Simulation summary

tetragonal Y2O2BrCl in P4mm by DFT-PBEsol (remark: doubtful: it includes the strain energy of another functional's geometry) => energy of mixing from YOCl and YOBr in the P4/nmm structure 14.07 meV/atom